LDA predicts that Al2CrRu3 (space group Cmmm) (remark: doubtful) has an atomic volume of 12.6 Å³ per atom.
PBEsol predicts that CoMn4Ni4Pt (space group P4/m) (remark: not the ground state) has a D(E) averaged from about 0.2 eV below to about 0.2 eV above EF of 1.014 states/eV per atom, a spin polarization around the Fermi energy of 33.41 % and a largest local magnetic moment (spin contribution) of 2.968 Bohr magnetons.
HSE06 gives HfK2Li2S4 (space group C2/m) (same cell size and shape as K2Li2HfSe4) a calculated energy gap of 2.69 eV.
r2SCAN gives Mg2O7Zn5 (space group Imm2) (Imm2 ordering, 29% unlike pairs) an atomic volume of 11.8 Å³ per atom.
optB88-vdW predicts that Al2CuIr (space group Cmme) (at 6 GPa) has a D(E) averaged from about 0.2 eV below to about 0.2 eV above EF of 0.082 states/eV per atom.
r2SCAN gives Ge4Ni4Y3 (space group Immm) a Debye temperature from elastic constants of 427.8 K.
rVV10 gives Br3HSi (space group P63) (at 8 GPa) (remark: without LO-TO splitting) a maximum zone-center phonon frequency (no LO-TO splitting) of 2324 cm⁻¹.
PBEsol predicts that Au2InSn (space group P4/mmm) has a D(E) averaged from about 0.2 eV below to about 0.2 eV above EF of 0.398 states/eV per atom, an elastic constant C11 of 93.80 GPa, an elastic constant C12 of 85.95 GPa, an elastic constant C13 of 84.09 GPa, an elastic constant C33 of 97.13 GPa and an elastic constant C44 of -6.91 GPa.
TPSS gives Ni3In4Sn (space group P4mm) (remark: doubtful) a D(E) averaged from about 0.2 eV below to about 0.2 eV above EF of 0.475 states/eV per atom.
HSE06+D3(BJ) gives AsCaIZn (space group R-3m) (strained +1.8% in shear between [1-100] and [0001]) a calculated Eg^dir of 1.543 eV.
r2SCAN gives CdMgS4Zn2 (space group I-42m) a calculated energy gap of 2.62 eV.
r2SCAN gives TaPtSi (space group F-43m) a D(E) averaged from about 0.2 eV below to about 0.2 eV above EF of 1.198 states/eV per atom, a mean Fermi speed of 2.662 10⁵ m/s and a relative energy E_rel (reference: Pnma structure) of 386.9 meV per atom.
PBEsol gives Ni2PdSn (space group P4/mmm) an atomic volume of 13.6 Å³ per atom.
PET-OMAD-S (machine-learned potential) predicts that Mg5S2SeTe2 (space group Cm) has a lowest optical phonon frequency at Γ (imaginary shown as negative) of 42.80 cm⁻¹.
r2SCAN+rVV10 predicts that CrS2Sb3Se6 (space group C2/m) has a net spin moment of 0.18 Bohr magnetons per atom.
OFR2 gives CaAu5Si2 (space group Immm) a D(E) averaged from about 0.2 eV below to about 0.2 eV above EF of 0.310 states/eV per atom.